Task: estimate the r²SCAN result for an As dangling bond (backed by three Ga) with added F near the interface of HfO2 on GaAs(110) (1.1 Å into the GaAs from interface 2, the lower (110) face of GaAs against HfO2) (remark: one site in one model; a lower structure may be missing; the passivant doesn't stay bonded at the defect; the defect moves or rebonds away from this site; its depth differs with its charge; the same calculation in HSE06 missed its lab check).
Answer: (-1/-2) charge transition level above the VBM of GaAs 0.13 eV